First-principles data

At the PBEsol level, trigonal TaNbN₂ (space group P-3m1) (P-3m1 configuration, 12% heteroatomic pairs) shows a N(E) within ~0.4 eV of EF of 0.187 states/eV per atom and an energy relative to the P-3m1 ordering with 25% unlike pairs of 1.424 meV atom⁻¹.
At the r2SCAN level, YGaO3 (space group C2/m) shows a total-energy difference E − E_Pnma of 167.0 meV atom⁻¹.
According to SevenNet-l3i5 (machine-learned potential), BaGa2Si2O8 (space group P-3) (remark: without LO-TO splitting) has a highest-frequency Γ mode without LO–TO splitting of 1103 cm-1.
According to PBE0@PBE, tetragonal Hf₃ZrO₈ (space group P-4m2) has a computed Eg^dir of 7.098 eV.